Computed values

LDA predicts that Ca$_4$HfSn$_3$O$_{12}$ in P$\bar{1}$ has an excess enthalpy over a mechanical mixture of Pnma CaSnO$_3$ and Pnma CaHfO$_3$ of -3.822 meV per atom.